{"compound": "Ge₃Si₁₃ (101̄) surface", "space_group": "#1", "method": "r2SCAN", "remark": "may be polar", "surface energy per unit area [J/m^2]": 1.57}